AuCu3-type YSn3 (Pm-3m) by anisotropic Eliashberg theory in r2SCAN => superconducting temperature by anisotropic Eliashberg theory in r2SCAN 7.6 K